With DFT (PBEsol), we obtain for an isolated sheet of W3MoSe6Te2 (remark: doubtful) an ionization energy of 4.83 eV.
With r2SCAN meta-GGA, we obtain for an isolated sheet of Ti4SeS7 (uniaxially strained by +0.75% along a shortest lattice vector) (remark: doubtful: the cells may differ in a second way, such as a distortion that only some of them made, so their differences needn't come from the stated change) an ionization energy of 5.79 eV.
With HSE06@PBE, we obtain for an isolated sheet of BiIn2SbSe3Te3 (remark: doubtful) an ionization energy of 5.92 eV.
With HSE06@PBE, we obtain for an isolated sheet of Ge4NH4Cl (remark: doubtful) an ionization energy of 5.08 eV.
Calculations on a sheet of AlN (-0.8% uniaxial strain along a shortest lattice vector) with DFT (PBE) yield an ionization energy of 5.32 eV.
With DFT (PBE), we obtain for an isolated sheet of vanadium(IV) telluride (VTe2) (same cell size and shape as WTe2) an ionization energy of 5.01 eV.
With DFT (PBEsol), we obtain for a sheet of GeSb2STe3 (+3% uniaxial strain in its plane, at right angles to a shortest lattice vector, other dimensions held) (remark: doubtful) an ionization energy of 5.07 eV.
With DFT (PBE), we obtain for an isolated sheet of GaSbSeTe2 (remark: doubtful) an ionization energy of 5.13 eV.
With DFT (PBE), we obtain for an isolated sheet of Sb3GaSe4Te2 (in-plane strain: +1%, biaxial) (remark: doubtful) an ionization energy of 5.06 eV.
Calculations on an isolated sheet of AsSbSTe2 (in-plane strain: +3.2%, biaxial) with r2SCAN+D3(BJ) (remark: doubtful) yield an ionization energy of 6.03 eV.
With DFT (PBEsol), we obtain for an isolated sheet of Sn3S4Se2 (remark: doubtful) an ionization energy of 6.12 eV.
Calculations on an isolated sheet of tungsten(IV) telluride (WTe2) (in-plane strain: -0.5%, biaxial) with r2SCAN meta-GGA yield an ionization energy of 4.85 eV.
Calculations on an isolated sheet of lead monoselenide (PbSe) with RPBE yield an ionization energy of 4.57 eV.
With PBE+D3(BJ), we obtain for an isolated sheet of Bi3Sb3SeS2Te6 (remark: doubtful) an ionization energy of 5.03 eV.
With HSE06@PBE, we obtain for an isolated sheet of Ge2TeSe (uniaxially strained by +1% along a shortest lattice vector) (remark: doubtful) an ionization energy of 4.59 eV.
Calculations on an isolated sheet of SnZrS4 (uniaxial strain εyy = +1%, y in-plane and ⊥ shortest lattice vector) with DFT (PBE) yield an ionization energy of 6.57 eV.
With DFT (PBEsol), we obtain for an isolated sheet of SnBrI (same cell size and shape as PbBrI) (remark: doubtful) an ionization energy of 6.06 eV.
With DFT (PBEsol), we obtain for an isolated sheet of In5SbSe9 (remark: doubtful) an ionization energy of 5.56 eV.
With HSEsol, we obtain for an isolated sheet of MoV2WO10 an ionization energy of 7.67 eV.
With HSE06@PBE, we obtain for an isolated sheet of GaInSSe (in-plane strain: -1%, biaxial) an ionization energy of 6.25 eV.
With HSE06@PBE, we obtain for an isolated sheet of lead monosulfide (PbS) an ionization energy of 4.69 eV.
Calculations on an isolated sheet of chromium phosphorus tetrasulfide (CrPS4) with rSCAN yield an ionization energy of 6.22 eV.
Calculations on an isolated sheet of WSeTe with WC yield an ionization energy of 4.79 eV.
Calculations on an isolated sheet of Mo3S4Se2 (in-plane strain: -1%, biaxial) with r2SCAN meta-GGA (remark: doubtful) yield an ionization energy of 6.19 eV.
Calculations on an isolated sheet of Hf3S4Se2 (in-plane strain: -1.5%, biaxial) with DFT (PBEsol) yield an ionization energy of 5.84 eV.
Calculations on an isolated sheet of GST-124 (GeSb2Te4) with PW91 (remark: doubtful) yield an ionization energy of 4.60 eV.
Calculations on a sheet of As2STe2 (on the lattice of Sb2STe2) with DFT (PBE) (remark: doubtful) yield an ionization energy of 6.34 eV.
With HSE06 hybrid DFT, we obtain for a sheet of ZrSeTe (remark: doubtful) an ionization energy of 6.07 eV.
With DFT (PBE), we obtain for an isolated sheet of antimony sesquioxide (Sb2O3) an ionization energy of 5.52 eV.
Calculations on an isolated sheet of indium(II) telluride (InTe) with DFT (PBE) yield an ionization energy of 5.42 eV.
Calculations on an isolated sheet of MoWS4 (in-plane strain: +3%, biaxial) with rev-vdW-DF2 yield an ionization energy of 5.85 eV.
Calculations on an isolated sheet of diarsenic triselenide (As2Se3) with rSCAN yield an ionization energy of 5.43 eV.